DFT results

DFT (PBE) predicts that ordered Hf0.25Zr0.25Ti0.5Si (Pmmm, No. 47) (remark: doubtful: it includes the strain energy of another functional's geometry) has an E_form of -0.49 eV per atom.
MACE-MPA-0 (machine-learned potential) gives LiAgGa2 (P2/m, No. 10) an E_form of -0.19 eV per atom.
Stillinger-Weber (force field) gives ordered Zn0.75Hg0.25Te (P63mc, No. 186) an arithmetic mean of the Voigt and Reuss shear moduli of 19.16 GPa, a Young's modulus E in the Hill approximation of 51.10 GPa, a C11 of 80.92 GPa, a C12 of 40.50 GPa, a C13 of 35.19 GPa and a C33 of 77.08 GPa.
PET-OMat-S (machine-learned potential) gives ScNi5 (P6/mmm, No. 191) (ε_[0001] = -0.8%, uniaxial) a strain energy of 0.715 meV per atom and a σ (uniaxial, tension positive) of -2.216 GPa.
DFT (PBE) gives YLuAl2O6 (I-42m) (remark: doubtful: it includes the strain energy of another functional's geometry) an E_form of -3.20 eV per atom.
PBE+D3(BJ) gives InGa3Te4 (P3m1) (-1.6% biaxial strain in the (0001) plane) an orientationally averaged effective hole mass (harmonic average) of 0.158 m_e, a strain energy of 4.234 meV per atom and a mean biaxial stress (tension positive) of -1.342 GPa.
HSEsol predicts that lithium cesium chromate (CsLiCrO4) (F-43m, No. 216) ((111) in-plane biaxial strain of +3%, no out-of-plane cell relaxation) has a calculated Eg of 4.07 eV.
DFT (PBEsol) gives YSc2AlN4 (I4/mmm, No. 139) a crystal density of 4.750 g/cm3, a mean NN distance of 2.142 Å, a lattice parameter a of 4.567 Å, a c of 8.779 Å and an average distance from the Al site to its 6 nearest neighbors of 2.197 Å.
DFT (PBEsol) predicts that Ba2CoCuO6 (P-3m1, No. 164) (ε_[0001] = -1.5%, uniaxial) (remark: doubtful) has a largest atomic spin magnetic moment of 0.690 μB, a strain energy of -1.455 meV per atom and a σ (uniaxial, tension positive) of -3.893 GPa.
HSEsol predicts that VNbO4 (I-4m2, No. 119) ((001)-layered antiferromagnetic order) has a magnetization M of 0.00 μB per atom.
PET-OMAD-S (machine-learned potential) predicts that Ga3BP3Sb (Pmm2, No. 25) has a K0 of 84 GPa.
DFT (PBE) predicts that PtNi3Si4 (Pmc21, No. 26) has a maximum first-shell bond length around nickel of 2.816 Å.
MACE-MPA-0 (machine-learned potential) predicts that HfSiC2 (P63mc, No. 186) (remark: doubtful: it relaxed to a cell whose proportions differ from the given one's by over 8%) has a mean atomic volume of 13.0 A^3/atom.
DFT (r2SCAN) gives ScLaBiAlO6 (R3) (remark: doubtful) an orientationally averaged effective hole mass (harmonic average) of 4.077 m_e.
DFT (PBE) predicts that ordered ZrTa0.5Nb0.5N2 (P-6m2, No. 187) ((11-20) in-plane biaxial strain of +1.5%, no out-of-plane cell relaxation) has a mean NN distance of 2.250 Å, a shortest Nb nearest-neighbour distance of 2.233 Å and a maximum first-shell bond length around niobium of 2.249 Å.
MACE-MPA-0 (machine-learned potential) gives Mn2Fe4CdGe (R-3m) a C44 of 37.76 GPa, a ν_VRH of 0.368, a longitudinal wave velocity of the polycrystalline aggregate of 4.733 km/s, a polycrystalline transverse sound velocity of 2.162 km/s and a Debye temperature from elastic wave velocities of 309.8 K.
PET-OMat-S (machine-learned potential) gives TiNb3Rh6Al2 (P-3m1) (remark: without LO-TO splitting) a highest optical phonon frequency at Γ of 332 cm^-1.
DFT (PBEsol) predicts that RuPdNi2Si4 (Pm) (+1.5% uniaxial strain along [010]) has a mean atomic volume of 13.0 A^3/atom.
SevenNet-0 (machine-learned potential) gives W2MoCrN4 (P3m1) a C11 of 427.4 GPa, a C12 of 296.1 GPa, a C13 of 238.8 GPa, a C33 of 735.7 GPa and a C44 of -22.84 GPa.
DFT (PBE) predicts that Lu2Hf2Ni3As8 (P-4m2, No. 115) has a lattice parameter a of 3.881 Å and a c of 17.67 Å.
rigid-ion Morse (force field) gives ordered Mg0.2Zn0.8O (R3m, No. 160) a C44 of 31.44 GPa, a ν_VRH of 0.385, a longitudinal wave velocity of the polycrystalline aggregate of 6.111 km/s, a polycrystalline transverse sound velocity of 2.646 km/s and a Debye temperature from elastic wave velocities of 391.6 K.
MACE-MPA-0 (machine-learned potential) gives Fe4Ni (Fmmm) (-1% biaxial strain in the (001) plane) a strain energy of 2.525 meV per atom and a mean biaxial stress (tension positive) of -3.480 GPa.
SevenNet-l3i5 (machine-learned potential) gives a two-dimensional (2D) nanosheet of ZrSnSe4 an E_form of -0.84 eV per atom.
DFT (LDA) gives PbSi2 (C2/m, No. 12) (remark: doubtful) a D(E) averaged from about 0.2 eV below to about 0.2 eV above EF of 0.035 states/eV per atom.
DFT (PBEsol) gives Gd2SiMoO8 (I-4, No. 82) a mean atomic volume of 11.8 A^3/atom.
DFT (PBEsol) predicts that TiNbAlC (P63mc) has a D(E) averaged from about 0.4 eV below to about 0.4 eV above EF of 0.350 states/eV per atom and a relative energy E_rel (reference: P-3m1 ordering) of -22.03 meV per atom.
MACE-MPA-0 (machine-learned potential) gives ThIrZn (P-62m, No. 189) a mean atomic volume of 20.5 A^3/atom.
DFT (PBE) gives Nb2WCN2 (P3m1, No. 156) (ε_[0001] = -0.8%, uniaxial) a calculated Eg of 0.00 eV.
MACE-MPA-0+D3(BJ) (machine-learned potential) gives Hg2SnSe4 (I-4, No. 82) (biaxially strained by -2% in the (001) plane) a strain energy of 3.321 meV per atom and a mean biaxial stress (tension positive) of -0.962 GPa.
PBE+D3(BJ) gives W2S3Te (Imm2) a me* of 0.44 m_e.
EAM (force field) gives Fe3Co10Pd (P3m1, No. 156) a K0 of 170 GPa.
GFN1-xTB (tight binding) predicts that ordered Ge0.2Si0.8C (P3m1, No. 156) has an orientationally averaged effective hole mass (harmonic average) of 0.848 m_e.